First-principles data

At the r2SCAN+rVV10 level, Co2Zr25Br48 (R3m) shows a largest atomic magnetic moment of 1.72 μ_B, a magnetization of 0.00 T and an E(lowest non-FM order) − E(FM) of -132 meV per magnetic atom.
At the DFT (r2SCAN) level, a (001)-oriented surface of Ba18AgN6F17 (#1) shows an E_surf of 0.33 J m⁻².
At the RPBE level, a (010)-oriented surface of barium nickel oxide BaNiO2 (#63) (remark: relaxed again to a volume 8% larger than its try's) shows a hydrogen adsorption energy calculated with the RPBE functional of -0.06 eV.
According to DFT (r2SCAN), the bismuth zinc niobium oxide BiZnNbO6 (#113) has a density ρ of 7.01 g/cc, a formation energy ΔEcp relative to the most competing phases of 88 meV/atom and a cohesive energy (E_coh) of 4.84 eV per atom.
At the DFT (r2SCAN) level, a (110)-oriented surface of sodium aluminum selenide NaAlSe2 (#140) shows an E_surf of 0.17 J m⁻².
According to DFT (r2SCAN), a (001)-oriented surface of hafnium lead hydride Hf5Pb2H4 (#139) has an E_surf of 0.12 J m⁻².
At the DFT (r2SCAN) level, Al3BN4 (#7) shows a net magnetization of 0.00 μ_B/atom.
According to DFT (r2SCAN), Sc3B2C3 (Cmmm) has a density ρ of 3.49 g/cc, a formation energy ΔEcp relative to the most competing phases of 175 meV/atom, a cohesive energy (E_coh) of 6.44 eV per atom and a DOS at EF of 0.23 per eV per atom.
According to DFT (r2SCAN), TaW4 intermetallic (#166) has a computed Eg of 0.00 eV.
According to DFT (r2SCAN), Zr6Al4N3 (Cmcm) has a shear modulus G of 94 GPa and a tensile modulus of 235 GPa.
According to RPBE, the (01-15) surface of InSnO2 (R-3m) has an E_surf of 0.13 J m⁻².
According to hybrid DFT (HSE06), Y13Ir3O24 (R-3) has a formation energy of -3.15 eV per atom.